We ran PBE on a (11-20)-oriented Sn3CGe2 surface (P3m1) (film 6.1 angstroms in thickness) (remark: doubtful) and found that its density of states N(E) averaged over approximately E_F ± 0.2 eV is 0.252 states/eV per atom.
When hafnium(IV) telluride (HfTe2) (P-3m1) is calculated with PBE+D3(BJ), the density of states N(E) averaged over approximately E_F ± 0.2 eV is 0.301 states/eV per atom and the average Fermi velocity is 5.072 10⁵ m/s.
We ran LDA on a (001)-oriented PdBiSb surface (P-1) (film 12.6 angstroms in thickness) and found that its density of states N(E) averaged over approximately E_F ± 0.2 eV is 0.509 states/eV per atom.
When a (11-20)-oriented CoAuIn2Al2 surface (R-3m) (film 4.2 angstroms in thickness) is calculated with PBEsol, the density of states N(E) averaged over approximately E_F ± 0.2 eV is 0.672 states/eV per atom.